orthorhombic PdNi3B2 (Fmm2, no. 42) was studied in DFT (PBEsol), where its density of states within about 0.2 eV of the Fermi level equals 0.575 states/eV per atom. Within DFT (PBEsol), orthorhombic SrPd2In (Pmma, no. 51) (+2% biaxial strain in the (001) plane) is found to have a density of states within about 0.2 eV of the Fermi level of 0.419 states/eV per atom, an energy relative to the unstrained cell of 7.128 meV/atom and a mean in-plane stress, positive in tension of 2.506 GPa. rhombohedral Y4PdAu2Zn (R-3m, no. 166) was studied in HSE06 hybrid DFT, where its density of states within about 0.2 eV of the Fermi level equals 0.441 states/eV per atom. Within DFT (PBEsol), Ni3In (Pm-3m) (+3% shear strain between [001] and [110]) is found to have a density of states within about 0.2 eV of the Fermi level of 1.038 states/eV per atom, a mean Fermi velocity of 2.299 10⁵ m/s, a spin polarisation near the Fermi level of -45.80 %, a largest spin moment on one atom of 0.247 μB, an energy relative to the unstrained cell of 3.760 meV/atom and a shear stress of 3.217 GPa. tetragonal Ag4Cu3Al (I4/mmm, no. 139) was studied in LDA (VWN), where its density of states within about 0.2 eV of the Fermi level equals 0.299 states/eV per atom. monoclinic FePd2Co2Pt4 (Cm, no. 8) was studied in BEEF-vdW, where its density of states within about 0.2 eV of the Fermi level equals 0.904 states/eV per atom, its spin polarisation near the Fermi level equals -43.38 % and its largest spin moment on one atom equals 3.077 μB. Within DFT-LDA, tetragonal LaCoC2 (P4/nmm, no. 129) is found to have a density of states within about 0.2 eV of the Fermi level of 0.278 states/eV per atom. hexagonal MoNi7 (P-6m2, no. 187) (-0.5% biaxial strain in the (0001) plane) was studied in DFT-LDA, where its density of states within about 0.2 eV of the Fermi level equals 1.083 states/eV per atom, its energy relative to the unstrained cell equals 0.853 meV/atom and its mean in-plane stress, positive in tension equals -2.587 GPa. trigonal TlPtBiO6 (P312, no. 149) was studied in vdW-DF2, where its density of states within about 0.2 eV of the Fermi level equals 0.192 states/eV per atom. Within DFT (PBEsol), Pt2Pd3Si4 (P3m1) (at 5 GPa) is found to have a density of states within about 0.2 eV of the Fermi level of 0.366 states/eV per atom. tetragonal Rb3O4F (I4/mmm, no. 139) was studied in TPSS, where its density of states within about 0.2 eV of the Fermi level equals 1.446 states/eV per atom. tetragonal Pt6AgAu (P4/mmm, no. 123) was studied in DFT (PBEsol), where its density of states within about 0.2 eV of the Fermi level equals 0.935 states/eV per atom. cubic PbSnS3 (Pm-3m, no. 221) (at 12 GPa) was studied in r²SCAN+SOC, where its density of states within about 0.2 eV of the Fermi level equals 0.215 states/eV per atom. Within LDA (VWN), rocksalt InSb (Fm-3m, no. 225) (at 1 GPa) is found to have a density of states within about 0.2 eV of the Fermi level of 0.631 states/eV per atom and a mean Fermi velocity of 10.06 10⁵ m/s. Within DFT-LDA, tetragonal SrRhHgGa2 (P4/mmm, no. 123) is found to have a density of states within about 0.2 eV of the Fermi level of 0.523 states/eV per atom. Within PBEsol+SOC, Mn2Fe3Pt2Ni3 (P4/mmm) (remark: doubtful) is found to have a density of states within about 0.2 eV of the Fermi level of 0.853 states/eV per atom, a largest spin moment on one atom of 3.245 μB and a largest orbital moment on one atom, in size of 0.063 μB.